Calculated properties

## LiRhS2 (P-3m1), +4.5% shear strain between [0001] and [1-100]
PBEsol results
softest optical mode frequency at q = 0 (negative if unstable): 148.6 cm⁻¹

## orthorhombic Al2Se3 (Imm2)
PBEsol results
remark: without LO-TO splitting
highest phonon wavenumber at q = 0 (without LO–TO splitting): 409 cm⁻¹

## PtAg5 (P-6m2)
PBEsol results
bulk resistivity at room temperature: 2.7 μΩ-cm

## monoclinic Sc5InN6 (P2/m)
AM05 results
calculated energy band gap: 0.44 eV